First-principles data

[r2SCAN molecular dynamics] clean Al(100), recoil ejection of Al from the surface, kick 50° from the outward normal at a random open azimuth to the Al atom, which has 8 Al-Al bonds to the surface and is outermost, 1.27 nm² cell at 0 K, one trajectory after a recoil of 7.923 eV: sphere-integrated magnetic moment on the Al after 10.91 fs = 0.00 μ_B, sphere-integrated magnetic moment on the Al after 21.13 fs = 0.00 μ_B, sphere-integrated magnetic moment on the Al after 31.61 fs = 0.00 μ_B, sphere-integrated magnetic moment on the Al after 42.28 fs = 0.00 μ_B, sphere-integrated magnetic moment on the Al after 54.71 fs = 0.00 μ_B, sphere-integrated magnetic moment on the Al after 66.2 fs = 0.00 μ_B